Task: estimate the r2SCAN result for the recoil ejection of OH from the surface of bare amorphous HfO2 plus 2.5 HF/nm² (recoil group: whole OH, direction: outward normal, O-Hf bonds to surface: 3, depth of group's O below highest atom: 1.76 Å, cell: 1.19 nm², temperature: 0 K) (remark: not checked against measurements; a learned potential made the glass).
Answer: energy to remove a neutral OH fragment to infinity without any relaxation 6.33 eV

Task: estimate the r2SCAN+rVV10 on r2SCAN geometries result for the recoil ejection of O from the surface of initially bare TiN(100) with 11.2 O_N substitutions per nm² (O recoil perpendicular to and away from the surface, outermost site, 4 O–Ti surface bonds, cell area 0.71 nm², 0 K) (remark: not checked against measurements).
Answer: energy required to fully detach neutral O without re-optimisation of any atomic positions 8.86 eV

Task: estimate the RPBE on r2SCAN geometries result for the recoil ejection of H from the surface of clean Mo(110) surface after addition of 21.5 H/nm² (H recoil perpendicular to and away from the surface, outermost site, 2 H–Mo surface bonds, cell area 0.84 nm², 0 K) (remark: the same calculation in r2SCAN missed its lab check on differences between elements' cohesive energies).
Answer: energy required to fully detach neutral H without re-optimisation of any atomic positions 2.42 eV

Q: What does RPBE on r2SCAN geometries give for the recoil ejection of O from the surface of bare α-Al2O3(1-102) (kick along the outward normal to the O atom, which has 4 O-Al bonds to the surface and lies 0.92 Å below the highest atom, 1.22 nm² cell at 0 K) (remark: not checked against measurements)?
A: The energy required to fully detach neutral O without re-optimisation of any atomic positions is 9.06 eV.

Task: estimate the r2SCAN result for the recoil ejection of AlF from the surface of clean Al(111) surface after addition of 4.8 F/nm² (kick along the outward normal to the group AlF as a whole with ligands that it shared with its neighbours, which has 8 Al-Al and 1 F-Al bonds to the surface and whose Al lies 4.36 Å below the highest atom, 0.83 nm² cell at 0 K) (remark: this method missed its lab check on differences between elements' cohesive energies).
Answer: energy to remove a neutral AlF fragment to infinity without any relaxation 5.10 eV

Q: What does HSE06 on r2SCAN geometries give for the recoil ejection of SiH2F from the surface of Si(110), with one H on each top Si atom, then modified (added HF: 3.2 per nm²) (kick along the outward normal to the group SiH2F as a whole, which has 1 Si-Si bond to the surface and whose Si lies 0.95 Å below the highest atom, 1.25 nm² cell at 0 K) (remark: the same calculation in r2SCAN missed its lab check on differences between elements' cohesive energies)?
A: The energy to remove a neutral SiH2F fragment to infinity without any relaxation is 3.02 eV.

Task: estimate the HSE06 on r2SCAN geometries result for the recoil ejection of Cl from the surface of HCl/Ge(100) at a coverage of 1.6 HCl per nm² (starting from the clean p(2×2) buckled-dimer surface) (primary knock-on atom Cl in the topmost position, 1 Cl–Ge bond to the slab, directed along the normal toward vacuum, 1.28 nm² cell, 0 K) (remark: the same calculation in r2SCAN missed its lab check on differences between elements' cohesive energies).
Answer: energy required to fully detach neutral Cl without re-optimisation of any atomic positions 3.65 eV

Task: estimate the r2SCAN result for the recoil ejection of Br from the surface of initially bare amorphous InGaZnO4, then modified (added HBr: 6.0 per nm²) (kick along the outward normal to the Br atom, which has 1 Br-Zn bond to the surface and is outermost, 1.16 nm² cell at 0 K) (remark: not checked against measurements; a learned potential made the glass).
Answer: energy required to fully detach neutral Br without re-optimisation of any atomic positions 4.00 eV

Q: What does PBEsol on r2SCAN geometries give for the recoil ejection of ZnCl from the surface of chlorine-modified wurtzite ZnO(10-10) (formerly bare, O substituted by 2 Cl, 0.7 per nm²) (outward normal kick, whole ZnCl moiety with shared ligands, anchored by 2 Zn-O, 1 Zn-Cl and 1 Cl-Zn bonds, Zn 1.71 Å below the highest atom, 1.34 nm² cell, 0 K) (remark: not checked against measurements)?
A: The energy to remove a neutral ZnCl fragment to infinity without any relaxation is 5.72 eV.

Q: What does r2SCAN give for the recoil ejection of H from the surface of β-Si3N4(0001) with 6.0 F and 6.0 NH per nm² (kick 25° from the outward normal at a random open azimuth to the H atom, which has 1 H-N bond to the surface and lies 0.45 Å below the highest atom, 1.50 nm² cell at 0 K) (remark: not checked against measurements)?
A: The energy required to fully detach neutral H without re-optimisation of any atomic positions is 5.02 eV.

Task: estimate the RPBE on r2SCAN geometries result for the recoil ejection of O from the surface of fluorinated C-type In2O3(111) with 3.4 bridging F per nm² (kick 50° from the outward normal at a random open azimuth to the O atom with 3 O-In bonds to the surface, 0.63 Å below the highest atom, 1.78 nm² cell at 0 K) (remark: not checked against measurements).
Answer: energy required to fully detach neutral O without re-optimisation of any atomic positions 5.55 eV

Task: estimate the r2SCAN result for the recoil ejection of O from the surface of 2×1-reconstructed Si0.5Ge0.5(100) with one H on each dimer atom, modified by adding O at 3.3 per nm² (O atom 1.36 Å below the topmost atom, with 2 O-Si bonds to the surface, recoil along the outward surface normal, 1.22 nm² cell, 0 K) (remark: not checked against measurements).
Answer: energy required to fully detach neutral O without re-optimisation of any atomic positions 8.61 eV

Q: What does PBEsol on r2SCAN geometries give for the recoil ejection of Cu from the surface of initially bare Cu(110), then modified (added Cl: 11.2 per nm²) (kick along the outward normal to the Cu atom, which has 3 Cu-Cu and 3 Cu-Cl bonds to the surface and lies 0.84 Å below the highest atom, 0.72 nm² cell at 0 K) (remark: the same calculation in r2SCAN missed its lab check on differences between elements' cohesive energies)?
A: The energy required to fully detach neutral Cu without re-optimisation of any atomic positions is 5.24 eV.

Q: What does r2SCAN+rVV10 on r2SCAN geometries give for the recoil ejection of Zr from the surface of fluorinated monoclinic ZrO2(001), with 7.5 bridging F per nm² (kick along the outward normal to the Zr atom, which has 4 Zr-O and 2 Zr-F bonds to the surface and lies 1.14 Å below the highest atom, 1.07 nm² cell at 0 K) (remark: not checked against measurements; the free atom's calculated spin isn't the real one's)?
A: The energy required to fully detach neutral Zr without re-optimisation of any atomic positions is 24.74 eV.

Task: estimate the r2SCAN result for the recoil ejection of WH from the surface of clean W(110) surface after addition of 14.2 H/nm² (WH with its shared ligands kicked outward normal to the surface, its W bonded to 10 surface W and 2 surface H atoms, its H atoms making 2 bonds to surface W, W 1.10 Å under the uppermost atom, 0.85 nm², 0 K) (remark: this method missed its lab check on differences between elements' cohesive energies).
Answer: energy to remove a neutral WH fragment to infinity without any relaxation 10.48 eV

Task: estimate the PBEsol on r2SCAN geometries result for the recoil ejection of O from the surface of bare SnO2(110) (rutile) (PKA: outermost O, 2 O-Sn bonds to the surface, polar angle 50° from the outward normal, random unblocked azimuth, 1.29 nm² cell, 0 K) (remark: not checked against measurements; not converged with the k-mesh).
Answer: energy required to fully detach neutral O without re-optimisation of any atomic positions 5.63 eV